Simulation summary

formula & symmetry & system & theory & remark & result \\
\hline
Sr2MnSnO6 & I4/m & +2.4% biaxial strain in the (001) plane, other dimensions held & AK13 & - & calculated bandgap energy 0.7 eV \\
tetragonal PdNi₂Ga & No. 123 & ε_biax = +1.6% in the (110) plane & r2SCAN+SOC & - & near-Fermi-level density of states (DOS, window half-width ≈ 0.2 eV) 0.652 states/eV per atom; maximum spin magnetic moment on a single atom 0.472 μB; maximum on-site orbital magnetic moment (absolute value) 0.032 μB \\
Sr2Mg2SiGe & P4mm & -0.75% uniaxial strain along [110] & PET-OMAD-S (machine-learned potential) & without LO-TO splitting & highest Γ-point phonon frequency 285 cm^-1 \\
tetragonal EuMg₆In₂ & No. 123 & - & PBEsol+SOC & doubtful & near-Fermi-level density of states (DOS, window half-width ≈ 0.2 eV) 0.744 states/eV per atom \\
rhombohedral SrCu₂Al & No. 166 & - & vdW-DF2 & - & elastic stiffness constant C13 19.88 GPa; elastic stiffness constant C33 83.32 GPa; elastic stiffness constant C44 14.63 GPa; Hill-averaged Poisson ratio 0.285; longitudinal wave velocity of the polycrystalline aggregate 4.332 km s⁻¹; vt (polycrystal) 2.376 km s⁻¹ \\
LiScAlBiO6 & R3 & +1.5% uniaxial strain along [1-100] & SOGGA & - & ε∞ (isotropic average) 5.214; long-wavelength index of refraction (isotropic average) 2.284 \\
trigonal PtSnTe₃S & No. 156 & - & HSE06+D3(BJ) & - & calculated bandgap energy 0.0 eV \\
rhombohedral KLi₄NBr₂ & No. 166 & - & PBE0-1/3 & - & bulk modulus K 31 GPa \\
rhombohedral In₃S₂ & No. 166 & - & HSE06 & - & near-Fermi-level density of states (DOS, window half-width ≈ 0.2 eV) 0.129 states/eV per atom \\
monoclinic Ba₃CoO₆ & No. 12 & lattice parameters set to Ba₃IrO₆ values & HSE06 & doubtful & calculated bandgap energy 0.3 eV \\
trigonal Ga₃P₂As & No. 156 & ε_biax = -1.5% in the (0001) plane & PBE0@PBE & - & calculated direct band gap 2.936 eV \\
monoclinic GaAlSb₂ & No. 12 & - & HLE16 & - & calculated bandgap energy 0.6 eV \\
tetragonal TiMoRu₆ & No. 123 & - & vdW-DF-cx & - & near-Fermi-level density of states (DOS, window half-width ≈ 0.2 eV) 1.162 states/eV per atom \\
hexagonal Ca₂PdAgP₂ & No. 187 & - & PBEsol & - & mean atomic volume 20 Å^3/atom \\
Y3RuZn2 & P4/mmm & - & HSE06 & - & mean atomic volume 22 Å^3/atom \\
tetragonal La₃Zn₂Ga & No. 123 & under biaxial strain of +1.5% in the (100) plane, other dimensions fixed & AM05 & - & near-Fermi-level density of states (DOS, window half-width ≈ 0.2 eV) 1.131 states/eV per atom \\